First-principles data

Task: estimate the r²SCAN on r²SCAN+rVV10 geometries result for reacted SiMe3(OMe) (split into C3H9Si (on N) and CH3O (on Ta)) on clean (100) facet of the cubic polymorph of TaN (distorted structure) (adsorbate coverage of 0.65 per nm²) (remark: the thin slab distorts; the surface is metastable, as it has a lower form; other products may be lower).
Answer: work function Φ of the adsorbate/substrate system 2.94 eV

Task: estimate the HISS result for Ta_Al in aluminum nitride (AlN) (μ_tot(q = 0) = 2 μB, μ_tot(q = -1) = 3 μB) (remark: the carrier changes its orbital on the way; such barriers missed their lab check, and real ones can be far lower).
Answer: Marcus barrier height for electron trapping at the defect with charge 0 0.01 eV

Q: What does HSE06 give for Ba on Ta's site in Aurivillius-phase SrBi2Ta2O9 in Cmc21?
A: The highest stable charge state is 1 e and the lowest stable charge state is -3 e.

Q: What does r²SCAN give for an O atom (bonded to 1 Ga and 2 Zn at 1.84 to 1.90 Å) in amorphous GaZnO_x (Ga/Zn = 1/2) (melt-quench model no. 3, without defects) (remark: such values missed their lab check; a learned potential made the glass)?
A: The C_Q (e²qQ/h) of ¹⁷O is 5.24 MHz and the asymmetry parameter η of the electric field gradient tensor is 0.26.

Q: What does DLPNO-CCSD(T)/CBS//B3LYP-D4 plus ωB97M-V/SMD solvation with no outer waters give for the complexation of aqueous [As(H2PO4)(OH)2] by H3PO4 to form [As(H2PO4)2(OH)] with loss of H2O (ligand, in any protonation state: phosphate) (remark: not checked against measurements, and ωB97M-V/SMD's mean absolute error on binding constants is 9.3 log units)?
A: The log10 equilibrium constant (25 °C) is -0.1.

Task: estimate the HSE06 result for an In vacancy near where Al2O3 meets the cation-terminated (001) face of In0.5Ga0.5As (9.3 Å into the In0.5Ga0.5As from interface 2, the lower cation-terminated (001) face of In0.5Ga0.5As against Al2O3, at a site bonded to 4 As) (remark: one site in one model; the defect moves or rebonds away from this site).
Answer: net spin polarization N↑ − N↓ in charge state +3 0.00 μ_B and d_min(As–As) across the vacancy, q = +3 2.48 Å

Task: estimate the RPBE//rev-vdW-DF2 result for the reaction Ti(N(CH3)2)3Cp(g) + 2 SiHCl3(g) + 8 H2(g) → TiSi2(s) + 3 HCN(g) + 8 CH4(g) + 6 HCl(g) (remark: this method missed its lab check, putting depositions too far uphill).
Answer: electronic energy of reaction 0.49 eV, reaction Gibbs energy at 200 °C with all gaseous species at partial pressures of 1 bar -3.82 eV, reaction Gibbs energy at 300 °C with all gaseous species at partial pressures of 1 bar -4.78 eV and reaction Gibbs energy at 400 °C with all gaseous species at partial pressures of 1 bar -5.72 eV

Task: estimate the PBEsol on HSE06 geometries result for an O vacancy (charge 0; 3.2 Å into the amorphous HfO2 from the interface; nearest its centre are Hf at 2.1 Å, Hf at 2.1 Å and Hf at 2.3 Å) in a stack of HfO2/Si(001) (remark: atoms' shifts narrowly missed their lab check; one small model of the interface).
Answer: defect-induced Hf 4f BE shift without final-state effects (one atom 2.1 Å from the defect center, lower signed value of the 2 site types there) -0.08 eV, initial-state Hf 4f core-electron binding energy shift (ΔCEBE) induced by the defect on one atom lying 2.1 Å from its centre, the higher in value of 2 classes at that radius 0.01 eV, defect-induced initial-state Hf 4f CLS of a single atom at 2.3 Å from the centre of the defect -0.12 eV, defect-induced initial-state O 1s CLS of a single atom at 2.5 Å from the centre of the defect 0.10 eV, defect-induced initial-state O 1s CLS of a single atom at 2.7 Å from the centre of the defect 0.15 eV and defect-induced O 1s core-level binding energy shift (initial-state approximation, mean of 3 atoms at 2.9 Å from the defect centre, lower-valued of 2 groups there) 0.06 eV

Q: What does HSE06-D3(BJ)//r²SCAN+rVV10 give for the reaction PbCl* + F* + SiCl4(g) → PbCl2* + SiFCl3(g) at a top Pb atom (originally bonded to 7 F) on PbF2(111) in the β phase (1.35 nm² slab cell) (remark: not checked against measurements; may include a rearrangement of the surface)?
A: The reaction energy of ligand uptake is -0.92 eV.

Task: estimate the optB88-vdW//rev-vdW-DF2 result for Cu(dmap)2 adsorbed on Al-terminated θ-CuAl2(001) precovered with 10.9 O per nm² (1.83 nm² cell, dmap: 1-dimethylamino-2-propoxide) (remark: the same calculation in rev-vdW-DF2 missed its lab check on clean surfaces; the surface itself rearranges; the layer rearranges into a higher form than its reference, and a lower one may exist; an adsorbed state may be short-lived; it may split as it lands; a bond is so stretched that an adsorbate may be little more than its pieces; the layer has a lower arrangement that the search missed; the clean surface was searched harder than the layer; it binds differently on the clean surface).
Answer: adsorption energy penalty vs. the clean surface (positive = weaker binding) 0.58 eV

Q: What does HSE06 give for a Si atom (bonded to 3 Si at 2.35 to 2.42 Å; 0.0 Å from the defect's centre; 0.6 Å into the Si from the Si/SiO2 interface at the channel's upper face) at a Si dangling bond (backed by three Si) (charge 0; spin moment 1 μB; 0.6 Å into the Si from the Si/SiO2 interface at the channel's upper face) in a stack of ZrO2/SiO2/Si(001) (remark: one small model of the interface)?
A: The IAO atomic charge of silicon in the electronic ground state is -0.04 e.

Task: estimate the r²SCAN-D4//ωB97X-D3(BJ) result for the product complex for the gas-phase abstraction reaction RuOF4 + GeH3 → RuOF3 + GeH3F (spin-1/2 state) (remark: not checked against measurements).
Answer: enthalpy at 298 K with respect to the infinitely separated reactants -264.6 kJ/mol

Q: What does r²SCAN-D4//ωB97X-D3(BJ) give for the gas-phase reaction NbF5(C5H5N) → NbF4(C5H5N) + F (py: pyridine) (remark: not checked against measurements)?
A: The bond strength (BDE, 0 K) is 5.57 eV.

Q: What does r²SCAN+rVV10 give for a loss peak (mostly the O-H stretch of weakly hydrogen-bonded OH bonded to Si) in the infrared difference spectrum (after less before, reacting groups only, field normal to the surface, 20 cm-1 line width) of the step O-SiMe3* + SiCl4 → O-SiCl3* + SiMe3Cl (earlier: SiMe3(NMe2) binds at O-H and loses NMe2 as HNMe2) on hydroxylated α-cristobalite SiO2(101) (single silanols, 4.9 OH/nm²) (1.6 nm² per periodic cell) (remark: such values missed their lab check in r2SCAN+rVV10; the product may have lower forms)?
A: The harmonic vibrational wavenumber ν̃ is 3696 cm⁻¹.

Q: What does HSE06 give for the (Se_Si + Te_Si) complex in silicon (Si) (S = 1/2 center, net charge +1, symmetry ~C3v) (remark: probably depends on the cell's size; sensitive to the k-mesh)?
A: The N↑ − N↓ summed over all Se atoms is 0.03 electrons, the N↑ − N↓ summed over all Si atoms is 0.96 electrons and the N↑ − N↓ summed over all Te atoms is 0.01 electrons.

Task: estimate the r²SCAN ΔSCF on HSE06 geometries result for a Si atom (bonded to 4 Si at 2.36 to 2.39 Å; 5.6 Å from the defect's centre; 1.8 Å into the Si from the Si/SiO2 interface at the channel's upper face) at interstitial H (charge -1; 1.4 Å into the amorphous SiO2 from the Si/SiO2 interface at the channel's upper face) in a stack of HfO2/SiO2/Si(001) (remark: atoms' shifts narrowly missed their lab check; one small model of the interface; the frozen core made Si's shifts 12% too large in test molecules).
Answer: Si 2p binding energy shift with respect to the average in the interior of defect-free silicon -0.35 eV